Simulation summary

Crystal; Symmetry; System; Method; Remark; Result
LiHg₃; P6₃/mmc; (0001) surface plane, 7.2 Å thick; DFT-r2SCAN; doubtful: it includes the strain energy of another functional's geometry; specific surface energy 0.50 J/m^2
ordered AlSe₀.₅S₀.₅; P6₃mc; -; PBE+D3(BJ); -; hole effective mass (harmonic mean over directions) 0.508 m0
AlGaN2; Cm; -; DFT-PBEsol; -; average distance between Al and its 4 nearest neighbours 1.899 Å
NbMo3C2N2; P3m1; B substituting for C (next to 6 Mo), 1 in 8; DFT-PBE; -; substitution energy 0.24 eV